DFT results

Compound; Space group; System; Theory; Total energy per atom referenced to zero strain [meV atom⁻¹]; Average in-plane stress (tensile positive) [GPa]
SnPb₂I₆; P3̄m1, no. 164; biaxial ε∥ = +3%, (0001) plane; LDA; 6.074; 0.815
MnSbSe₂I; C2/m, no. 12; biaxial ε∥ = +3%, (001) plane; MACE-MPA-0 (machine-learned potential); 7.625; 1.371